First-principles data

PbSi7C8 (P3m1) was studied in HSE06@PBE, where its calculated smallest direct gap equals 1.733 eV. CuGe3Te4 (Cmmm) was studied in DFT-LDA, where its cell volume per atom equals 23.6 Å³ per atom. Within DFT (PBE), RuNiAl4 (R-3m) (+3% biaxial strain in the (10-10) plane) is found to have a DOS within ~0.2 eV of EF of 0.543 states/eV per atom. Within PET-MAD-S 1.6 (machine-learned potential), Pb2HfTiO6 (Pmm2) (-0.5% biaxial strain in the (001) plane) is found to have a ΔE vs. the undeformed cell of 0.506 meV/atom and an average in-plane stress (tensile positive) of -1.133 GPa.